Calculations on the reaction Mg* + 2 Cl* + 2 CH4(g) → Mg vacancy + Mg(CH3)2(g) + 2 HCl(g) at a top Mg atom (originally bonded to 5 Cl) on MgCl2(10-14) (1.56 nm² cell) with rev-vdW-DF2//r²SCAN+rVV10 (remark: r2SCAN+rVV10 missed its lab check on which materials etch) yield a ΔE_overall per atom removed of 7.46 eV.